DFT results

According to HSE06 at r2SCAN's lattice, P_Si–Ti_Hf in zircon-type hafnium(IV) silicate (charge -3, C1 symmetry, atom: the defect's P, with 3 O and 1 Si as neighbours) has a highest single-atom vibrational wavenumber with all other atoms frozen of 668 cm⁻¹.